{"formula": "gaseous Mo(NtBu)H", "case": "name: (tert-butylimido)hydridomolybdenum", "xc": "ωB97M-V//ωB97X-D3(BJ)", "remark": "not checked against measurements", "vertical IE [eV]": 7.42, "IE_ad [eV]": 6.51, "electron affinity (vertical) [eV]": 0.83}
{"formula": "gaseous MnBr2", "case": "name: manganese dibromide", "xc": "PBE0-D3(BJ)//ωB97X-D3(BJ)", "remark": "not checked against measurements", "vertical IE [eV]": 9.94, "IE_ad [eV]": 10.14, "electron affinity (vertical) [eV]": 1.39, "adiabatic electron affinity EA_ad [eV]": 1.40, "vertical detachment energy of the anion [eV]": 1.44}
{"formula": "gaseous BH(OMe)", "case": "name: hydrido(methoxo)boron", "xc": "r2SCAN-D4//ωB97X-D3(BJ)", "remark": "not checked against measurements", "vertical IE [eV]": 8.13, "IE_ad [eV]": 6.54, "adiabatic electron affinity EA_ad [eV]": -0.05, "vertical detachment energy of the anion [eV]": 0.19}
{"formula": "gaseous InCl2(OtBu)", "case": "name: (tert-butoxo)dichloroindium", "xc": "r2SCAN-D4//ωB97X-D3(BJ)", "remark": "not checked against measurements", "vertical IE [eV]": 9.66, "electron affinity (vertical) [eV]": 0.81, "adiabatic electron affinity EA_ad [eV]": 2.16, "vertical detachment energy of the anion [eV]": 3.24}
{"formula": "gaseous PtI4", "case": "name: platinum tetraiodide", "xc": "PBE0-D3(BJ)//ωB97X-D3(BJ)", "remark": "not checked against measurements; includes a large, rough spin-orbit shift; an electronic state is unsure", "vertical IE [eV]": 8.33}
{"formula": "gaseous BaH2", "case": "name: barium dihydride", "xc": "ωB97M-V//ωB97X-D3(BJ)", "remark": "not checked against measurements", "vertical IE [eV]": 7.51, "adiabatic ionization energy (AIE) including structural rearrangement of the cation [eV]": 5.34, "electron affinity (vertical) [eV]": 0.42, "adiabatic electron affinity EA_ad [eV]": 0.50, "vertical detachment energy of the anion [eV]": 0.52}
{"formula": "gaseous SO2H2", "case": "name: dihydridodioxosulfur", "xc": "r2SCAN-D4//ωB97X-D3(BJ)", "remark": "this method's mean absolute error is over its lab check's limit", "vertical IE [eV]": 11.77}
{"formula": "gaseous BH(AsH3)", "case": "name: (arsine)hydridoboron", "xc": "PBE0-D3(BJ)//ωB97X-D3(BJ)", "remark": "not checked against measurements; a ground state's spin is unsure; a species has a lower, rearranged form; the neutral has a lower form", "vertical IE [eV]": 7.15, "adiabatic ionization energy (AIE) including structural rearrangement of the cation [eV]": 6.42, "electron affinity (vertical) [eV]": 0.16, "adiabatic electron affinity (anion optimises to a rearranged structure) [eV]": 3.66}
{"formula": "gaseous Co(CO)(NO)(PH3)", "case": "name: carbonyl(nitrosyl)(phosphine)cobalt", "xc": "PBE0-D3(BJ)//ωB97X-D3(BJ)", "remark": "not checked against measurements; not a one-electron transition, so may not be a spectrum's first strong band", "vertical IE [eV]": 7.22}
{"formula": "gaseous SnF4(py)", "case": "name: tetrafluoro(pyridine)tin", "xc": "r2SCAN-D4//ωB97X-D3(BJ)", "remark": "not checked against measurements", "vertical IE [eV]": 10.70, "adiabatic ionisation energy (cation relaxes to weakly associated fragments) [eV]": 9.93, "electron affinity (vertical) [eV]": 0.88, "adiabatic electron affinity EA_ad [eV]": 1.47, "vertical detachment energy of the anion [eV]": 2.83}
{"formula": "gaseous VCp2", "case": "name: bis(cyclopentadienyl)vanadium", "xc": "PBE0-D3(BJ)//ωB97X-D3(BJ)", "vertical IE [eV]": 6.72, "IE_ad [eV]": 6.63}
{"formula": "gaseous SeMe(SH)", "case": "name: methyl(sulfanyl)selenium", "xc": "r2SCAN-D4//ωB97X-D3(BJ)", "remark": "not checked against measurements", "vertical IE [eV]": 8.78, "IE_ad [eV]": 8.09, "adiabatic electron affinity EA_ad [eV]": 0.79, "vertical detachment energy of the anion [eV]": 1.98}
{"formula": "gaseous Nb(NtBu)(OH)2", "case": "name: (tert-butylimido)dihydroxoniobium", "xc": "PBE0-D3(BJ)//ωB97X-D3(BJ)", "remark": "not checked against measurements", "vertical IE [eV]": 7.12, "IE_ad [eV]": 6.69, "electron affinity (vertical) [eV]": 0.47, "adiabatic electron affinity EA_ad [eV]": 0.62, "vertical detachment energy of the anion [eV]": 0.66}
{"formula": "gaseous In(OEt)", "case": "name: ethoxoindium", "xc": "CCSD(T)//ωB97X-D3(BJ)", "remark": "not checked against measurements", "vertical IE [eV]": 8.72, "IE_ad [eV]": 8.34, "adiabatic electron affinity EA_ad [eV]": 0.17, "vertical detachment energy of the anion [eV]": 0.23}
{"formula": "gaseous As(vinyl)3", "case": "name: trivinylarsine", "xc": "PBE0-D3(BJ)//ωB97X-D3(BJ)", "remark": "not checked against measurements", "vertical IE [eV]": 8.46, "IE_ad [eV]": 7.68}
{"formula": "gaseous Rh(OH)3", "case": "name: trihydroxorhodium", "xc": "r2SCAN-D4//ωB97X-D3(BJ)", "remark": "not checked against measurements", "vertical IE [eV]": 8.95, "IE_ad [eV]": 8.77, "electron affinity (vertical) [eV]": 0.67, "adiabatic electron affinity EA_ad [eV]": 1.80, "vertical detachment energy of the anion [eV]": 2.49}
{"formula": "gaseous CF3CH=CHF", "case": "name: (E)-1,3,3,3-tetrafluoropropene", "xc": "B2GP-PLYP-D3(BJ)//ωB97X-D3(BJ)", "vertical IE [eV]": 11.23, "IE_ad [eV]": 10.77}
{"formula": "gaseous SiMe3(nBu)", "case": "name: butyltrimethylsilane", "xc": "PBE0-D3(BJ)//ωB97X-D3(BJ)", "remark": "not checked against measurements", "vertical IE [eV]": 9.42, "IE_ad [eV]": 8.53}
{"formula": "gaseous RuO2F2", "case": "name: difluorodioxoruthenium", "xc": "PBE0-D3(BJ)//ωB97X-D3(BJ)", "remark": "not checked against measurements", "vertical IE [eV]": 11.18, "IE_ad [eV]": 10.86, "electron affinity (vertical) [eV]": 2.91, "adiabatic electron affinity EA_ad [eV]": 3.43, "vertical detachment energy of the anion [eV]": 3.71}
{"formula": "gaseous SiMe3(acac)", "case": "name: (acetylacetonato)trimethylsilane", "xc": "r2SCAN-D4//ωB97X-D3(BJ)", "remark": "not checked against measurements", "vertical IE [eV]": 8.36, "adiabatic ionisation energy (cation relaxes to weakly associated fragments) [eV]": 6.96, "adiabatic electron affinity EA_ad [eV]": 0.45, "vertical detachment energy of the anion [eV]": 0.97}
{"formula": "gaseous Co(SiH3)(CO)3", "case": "name: tricarbonyl(silyl)cobalt", "xc": "r2SCAN-D4//ωB97X-D3(BJ)", "remark": "not checked against measurements; the double hybrid and the other functionals disagree", "vertical IE [eV]": 8.43, "IE_ad [eV]": 7.99, "electron affinity (vertical) [eV]": 1.20, "adiabatic electron affinity EA_ad [eV]": 2.35, "vertical detachment energy of the anion [eV]": 2.89}
{"formula": "gaseous Ni(CO)(N2)", "case": "name: carbonyl(dinitrogen)nickel", "xc": "r2SCAN-D4//ωB97X-D3(BJ)", "remark": "not checked against measurements; the double hybrid and the other functionals disagree", "vertical IE [eV]": 8.07, "IE_ad [eV]": 8.08, "electron affinity (vertical) [eV]": 0.50, "adiabatic electron affinity EA_ad [eV]": 0.77, "vertical detachment energy of the anion [eV]": 0.82}
{"formula": "gaseous Co(SiH3)", "case": "name: (silyl)cobalt", "xc": "PBE0-D3(BJ)//ωB97X-D3(BJ)", "remark": "not checked against measurements", "vertical IE [eV]": 7.75, "IE_ad [eV]": 7.56}
{"formula": "gaseous TiEt", "case": "name: ethyltitanium", "xc": "CCSD(T)//ωB97X-D3(BJ)", "remark": "not checked against measurements", "vertical IE [eV]": 6.29, "adiabatic ionization energy (AIE) including structural rearrangement of the cation [eV]": 5.97, "electron affinity (vertical) [eV]": 0.85, "adiabatic electron affinity EA_ad [eV]": 0.89, "vertical detachment energy of the anion [eV]": 0.90}